Simulation summary

With r2SCAN+U, we obtain for the (01-12) surface of MgNiMn3O8 (space group R-3m) a surface formation energy of 1.19 J/m².

With r2SCAN meta-GGA, we obtain for Nb$_2$Mo$_3$Ga$_3$ (space group P6$_3$/mcm) a net magnetization of 0.00 μB per atom.